Calculated properties

YClBr2 (space group C2/m, No. 12) was studied in HSE06+D3, where its mean Br–neighbor distance (2 nearest neighbors) equals 2.794 angstrom.
PdTeBr2 (space group P21/m, No. 11) was studied in r2SCAN+D3(BJ), where its mean Br–neighbor distance (2 nearest neighbors) equals 2.791 angstrom.